Computed values

Crystal & Space group & System & Theory & Remark & Result \\
\hline
tetragonal CuPd$_2$Ta & P4/mmm & - & rMS-RPBEl & - & density of states within about 0.2 eV of the Fermi level 0.567 states/eV per atom; mean Fermi velocity 4.692 10⁵ m/s \\
monoclinic Se$_4$Te$_2$Zr$_3$ & C2/m & isolated sheet, 1-layer slab & rVV10 & - & cleavage energy 0.39 J/m2 \\
trigonal CdNa$_2$STe & P3m1 & N substitutional on S, 25% N doping & PBEsol+D3 & - & computed gap between filled and empty levels 0.117 eV \\
tetragonal AsSbSc$_2$(1 1 0) surface & P4/mmm & film thickness 11.2 Å & rMS-RPBEl & doubtful: it includes the strain energy of another functional's geometry & surface energy 0.47 J/m2 \\
monoclinic As$_5$Sc$_6$Se & C2/m & - & MACE-MPA-0 (machine-learned potential) & - & bulk modulus 80 GPa \\
antifluorite magnesium germanide(1 1 0) surface & Fm$\bar{3}$m & film thickness 9.0 Å & DFT (LDA) & - & ionization energy 3.98 eV \\
hexagonal Cu$_3$Ge$_2$Sc$_3$Si(10$\bar{1}$0) surface & P$\bar{6}$2m & film thickness 5.6 Å & DFT (PBEsol) & - & density of states within about 0.2 eV of the Fermi level 0.500 states/eV per atom \\
monoclinic Co$_2$Ni$_8$PdPt & C2/m & - & DFT (PBEsol) & - & density of states within about 0.4 eV of the Fermi level 1.374 states/eV per atom; spin polarisation near the Fermi level -66.32 %; shear modulus (Hill average) 110.0 GPa; Young's modulus (Hill average) 284.9 GPa; highest zone-centre vibration of the computed cell 294.0 cm⁻¹; largest spin moment on one atom 1.807 μB \\
hexagonal BaCu$_2$Pt$_3$ & P6/mmm & neutral Cu vacancy, 36-atom supercell & DFT (r2SCAN) & - & density of states within about 0.4 eV of the Fermi level 0.519 states/eV per atom \\
Zn2Ga2Al3 & C2/m & - & DFT (PBEsol) & without LO-TO splitting & top optical phonon 281 cm-1 \\
orthorhombic BRh$_2$Zn(1 1 0) surface & Cmcm & film thickness 11.2 Å & hybrid DFT (HSE06) & - & density of states within about 0.2 eV of the Fermi level 0.277 states/eV per atom \\
orthorhombic InMgSc$_3$(0 0 1) surface & Cmcm & film thickness 7.0 Å & DFT (r2SCAN) & - & surface energy 1.19 J/m2 \\
tetragonal CrGeO$_4$(1 1 0) surface & I4$_1$md & film thickness 8.8 Å & r²SCAN+rVV10 & doubtful: it includes the strain energy of another functional's geometry & surface energy 1.57 J/m2 \\
tetragonal Fe$_5$Sn$_7$ & I4mm & Al substitutional on Sn (site 1 of 3), substitution level 1/21 & r²SCAN+rVV10 & - & density of states within about 0.4 eV of the Fermi level 0.515 states/eV per atom; spin polarisation near the Fermi level -16.71 %; net spin moment of the cell 34.2 μB; largest spin moment on one atom 2.595 μB \\
rhombohedral Mg$_4$SeTe$_3$(11$\bar{2}$0) surface & R3m & film thickness 8.9 Å & DFT (PBEsol) & - & electron affinity 3.45 eV \\
ZrCu4Zn & F-43m & neutral Zr vacancy, 24-atom cell, from the pure elements & MACE-MPA-0 (machine-learned potential) & - & defect formation energy 2.06 eV \\